Calculations on SiAsS in P-1 with r2SCAN+rVV10 and r2SCAN yield a mean longitudinal polar phonon of 55 meV.
With r2SCAN, we obtain for Sr3C3Te in P-6m2 a mean longitudinal polar phonon of 29 meV.
Calculations on ZnDy2S4 in Pnma with r2SCAN yield a mean longitudinal polar phonon of 36 meV.
Calculations on Ca2Pb in Pnma with r2SCAN yield a mean longitudinal polar phonon of 17 meV.
With r2SCAN, we obtain for SnScAgS4 in Imma a mean longitudinal polar phonon of 37 meV.
Calculations on BeB2C2 in Pmmn with r2SCAN yield a mean longitudinal polar phonon of 117 meV.
With r2SCAN, we obtain for CdSbS2Br in C2/m a mean longitudinal polar phonon of 23 meV.
With r2SCAN+rVV10 and r2SCAN, we obtain for Ga2BaSe2S2 in Cccm a mean longitudinal polar phonon of 27 meV.
With r2SCAN+rVV10 and r2SCAN, we obtain for beryllium hypophosphite (Be(H2PO2)2) in P41212 a mean longitudinal polar phonon of 63 meV.
With r2SCAN, we obtain for CuPt-ordered Ga2AsP in R3m a mean longitudinal polar phonon of 42 meV.
With r2SCAN, we obtain for BaAg2TiS4 in I222 a mean longitudinal polar phonon of 21 meV.
Calculations on TaGa2SbO8 in Cmmm with r2SCAN yield a mean longitudinal polar phonon of 69 meV.
With r2SCAN, we obtain for MoIn2O6 in P42/mnm a mean longitudinal polar phonon of 76 meV.
Calculations on tungsten diselenide (WSe2) in P-6m2 with r2SCAN+rVV10 and r2SCAN yield a mean longitudinal polar phonon of 29 meV.
Calculations on ordered Ba0.5Sr1.5Sn in Pmc21 with r2SCAN yield a mean longitudinal polar phonon of 14 meV.
With r2SCAN, we obtain for Ga3Ru in P42/mnm a mean longitudinal polar phonon of 28 meV.